{"formula": "orthorhombic NiFe5", "sg": "Cmmm", "xc": "DFT-r2SCAN", "C_abs/V of a small sphere in water (400–700 nm) [μm²/μm³]": 16, "C_abs/V of a small sphere in water (700–1350 nm) [μm²/μm³]": 5.2}